Ni2VRe2AsO14 in P-31c, trigonal; r²SCAN+U+rVV10; total magnetic moment per atom 0.00 Bohr magnetons per atom
lithium tungsten nitride Li13W15N28 in C2/m, monoclinic, neutral N-site vacancy (VN); DFT (r2SCAN); total magnetic moment difference (cell with one vacancy minus perfect cell) 0.00 μB
LiOH in P4/nmm, tetragonal; r²SCAN+D4; shear modulus 11 GPa; modulus of elasticity in tension 30 GPa
calcium magnesium chloride CaMgCl4 in I41/a, tetragonal; hybrid DFT (HSE06); calculated direct band gap 6.73 eV
ScSbS3 in P21/m, monoclinic; r²SCAN+rVV10; calculated density 3.76 g/cm3; ΔE vs. competing phases 48 meV per atom; cohesion energy 4.47 eV/atom
GaGeAsO6 in P312, trigonal; r²SCAN+rVV10; B0 226 GPa
SrCa2SnTe4 in I4/mmm; r²SCAN+rVV10; shear modulus 25 GPa; modulus of elasticity in tension 62 GPa
NaSb2Te2 in R-3m; r²SCAN+rVV10; average volume per atom 30.7 Å3/atom
aluminum tungsten nitride Al3W4N8 in P63/mmc, hexagonal, dilute O impurity; DFT (r2SCAN); solution energy of O on the N site -1.97 eV; N-site substitutional solution enthalpy of O at solute saturation 1.96 eV; volume change per O atom substituting for N 1.6 Å^3
lutetium germanide LuGe in Cmcm, orthorhombic; DFT (r2SCAN); B0 92 GPa
barium lutetium tantalum oxide Ba2LuTaO6 in I4/m, tetragonal, neutral O-site vacancy (VO), μ_O at the O-rich limit; DFT (r2SCAN); ΔEf 6.93 eV
intermetallic CoIr2Pt2Al4(001) surface in I4/mmm, tetragonal; DFT (r2SCAN); surface energy γ 1.60 J m-2
rhodium indium arsenide Rh5InAs2 in Pbam, orthorhombic; r²SCAN+rVV10; heat of formation -0.27 eV/atom
intermetallic Mo5Ga(11-20) surface in P-3m1, trigonal; DFT (r2SCAN); work function Φ 4.72 eV
thorium telluride ThTe in Fm-3m, cubic; DFT (r2SCAN); calculated VBM–CBM gap 0.00 eV
hafnium zirconium oxide Hf3ZrO in Cm, monoclinic; DFT (r2SCAN); heat of formation -1.14 eV/atom